First-principles data

- amorphous indium gallium oxide with an atomic In:Ga ratio of 1:5, Ga atom (bonded to 5 O at 1.85 to 2.04 Å), melt-quench model no. 3, without defects: LAK on r2SCAN geometries (remark: such values missed their lab check; a learned potential made the glass) quadrupole coupling C_Q of ⁷¹Ga 12.3 MHz